DFT results

When MgZn2O3 in P-3m1 is calculated with PBE, the lowest zone-centre optic mode frequency (negative when imaginary) is 108.7 1/cm and the relative permittivity εr (electronic contribution, averaged over directions) is 4.522. We ran spline MEAM (force field) on silicon-XII (+2% biaxial strain parallel to (0001)) (remark: doubtful: this method may have relaxed the cell to another structure than the given one) and found that its lowest zone-centre optic mode frequency (negative when imaginary) is 169.0 1/cm. We ran MACE-MPA-0+D3(BJ) (machine-learned potential) on La5ScO9 in P3m1 and found that its lowest zone-centre optic mode frequency (negative when imaginary) is -72.94 1/cm. When xenotime yttrium phosphate in #141 ([100], [001] shear strain component = +2.25%) is calculated with PET-MAD-S 1.6 (machine-learned potential), the lowest zone-centre optic mode frequency (negative when imaginary) is 107.9 1/cm. We ran r2SCAN on B2 AuZn (-3.6% biaxial strain parallel to (001)) and found that its lowest zone-centre optic mode frequency (negative when imaginary) is 127.0 1/cm. When trigonal InGaAlAs3 in #156 is calculated with GFN1-xTB (tight binding), the lowest zone-centre optic mode frequency (negative when imaginary) is 14.07 1/cm. When rhombohedral bismuth arsenide (BiAs) in #160 is calculated with PBEsol, the lowest zone-centre optic mode frequency (negative when imaginary) is 95.11 1/cm. We ran r2SCAN on orthorhombic Ga3AsSb2 in #44 (lattice parameters set to In3AsSb2 values) and found that its lowest zone-centre optic mode frequency (negative when imaginary) is 79.35 1/cm. We ran PBE on Lu3PbS4 in Pm-3m (on the lattice of Lu3ScS4) and found that its lowest zone-centre optic mode frequency (negative when imaginary) is -27.15 1/cm. We ran PET-OMat-S (machine-learned potential) on rhombohedral ScIn3B3 in #160 and found that its lowest zone-centre optic mode frequency (negative when imaginary) is 76.30 1/cm. We ran PBEsol on hexagonal beryllium (Be) in #194 (pressure: 16 GPa) and found that its lowest zone-centre optic mode frequency (negative when imaginary) is 514.7 1/cm. We ran LDA on cubic perovskite lanthanum aluminate (uniaxial strain ∥ [111]: -4.5%) and found that its lowest zone-centre optic mode frequency (negative when imaginary) is 157.8 1/cm. When B2 CoGa (-4.5% biaxial strain parallel to (001)) is calculated with PET-MAD-S 1.6 (machine-learned potential), the lowest zone-centre optic mode frequency (negative when imaginary) is 243.0 1/cm. When anatase hafnium oxide in #141 is calculated with PBE, the lowest zone-centre optic mode frequency (negative when imaginary) is 114.5 1/cm, the relative permittivity εr (electronic contribution, averaged over directions) is 4.080, the isotropically averaged refractive index n(λ → ∞) is 2.020 and the birefringence n∥ − n⊥ relative to the optic axis is -0.022. In experiments on HfO2 (phase not stated), the electronic permittivity is 4 (from refractive index squared) and the refractive index is 2.122 (at 589 nm). When rhombohedral Ag2TaNbO6 in #146 is calculated with SevenNet-0 (machine-learned potential), the lowest zone-centre optic mode frequency (negative when imaginary) is 49.22 1/cm. We ran PBE on cubic Ca3CdF8 in #221 and found that its lowest zone-centre optic mode frequency (negative when imaginary) is 44.62 1/cm, its relative permittivity εr (electronic contribution, averaged over directions) is 2.374, its isotropically averaged refractive index n(λ → ∞) is 1.541 and its birefringence n∥ − n⊥ relative to the optic axis is 0.000. We ran EAM (force field) on purple plague (AuAl2) (uniaxial strain ∥ [001]: +1.5%) and found that its lowest zone-centre optic mode frequency (negative when imaginary) is 165.9 1/cm. When tetragonal lithium orthoantimonate (Li3SbO4) in #139 (+1.6% biaxial strain parallel to (001)) is calculated with PBEsol, the lowest zone-centre optic mode frequency (negative when imaginary) is -79.25 1/cm, the relative permittivity εr (electronic contribution, averaged over directions) is 4.223 and the isotropically averaged refractive index n(λ → ∞) is 2.055. We ran r2SCAN on orthorhombic LaAu in #63 (-1% biaxial strain parallel to (001)) and found that its lowest zone-centre optic mode frequency (negative when imaginary) is 61.69 1/cm. When tetragonal Sr2TiNbO6 in #123 (-3% biaxial strain parallel to (001)) is calculated with MACE-MPA-0 (machine-learned potential), the lowest zone-centre optic mode frequency (negative when imaginary) is -142.3 1/cm. When cubic LiAl5S8 in #216 is calculated with PET-OMat-S+D3(BJ) (machine-learned potential), the lowest zone-centre optic mode frequency (negative when imaginary) is 118.2 1/cm. When cubic CuGeAs in #216 is calculated with r2SCAN, the lowest zone-centre optic mode frequency (negative when imaginary) is 70.21 1/cm. When wurtzite zinc selenide in #186 (-2.4% biaxial strain parallel to (10-10)) is calculated with PBE, the lowest zone-centre optic mode frequency (negative when imaginary) is 48.90 1/cm. When ZnSiPAs in P3m1 is calculated with PBEsol, the lowest zone-centre optic mode frequency (negative when imaginary) is 65.08 1/cm.